First-principles data

At the MACE-MPA-0 (machine-learned potential) level, MgScHf (#107) shows a heat of formation of -0.02 eV per atom.
According to PBEsol+D3(BJ), SrAu4Bi4 (#87) (remark: doubtful: it includes the strain energy of another functional's geometry) has a heat of formation of -0.24 eV per atom.
At the HSE06 level, Sc2CuAlO5 (#156) (remark: doubtful: it includes the strain energy of another functional's geometry) shows a heat of formation of -2.70 eV per atom.
According to PBEsol, CoIr6Al (#123) has a heat of formation of -0.20 eV per atom.
According to r2SCAN, Ca4Ir2TiPtN4 (#69) has a heat of formation of -0.89 eV per atom.
According to RPA@r2SCAN, B2NP (#51) has a heat of formation of -0.26 eV per atom.
In experiments on PbTiO3 (macedonite, P4mm), the formation enthalpy is -1198.7 kJ/mol, or -2.4847 eV/atom (298.15 K). According to HSE06, PbTiO3 (lead titanate) (#167) has a heat of formation of -2.39 eV per atom.
According to r2SCAN, GeSiC3 (#44) has a heat of formation of 0.49 eV per atom.
According to r2SCAN, Hf3GeC2 (#194) has a heat of formation of -1.05 eV per atom.
At the r2SCAN level, Ti3Nb3Ge2Si (#189) shows a heat of formation of -0.66 eV per atom.
At the MACE-MPA-0+D3(BJ) (machine-learned potential) level, K3AsP2 (#15) shows a heat of formation of -0.31 eV per atom.
According to r2SCAN, MgSiS3 (#15) has a heat of formation of -1.08 eV per atom.